First-principles data

* additional S atom in a-Ti37Al27C36, averaged over cells, highest saddle of the easiest percolating path: r2SCAN (remark: a learned potential made the glass) d_min(S–host) 2.29 Å, N_c of S 5.7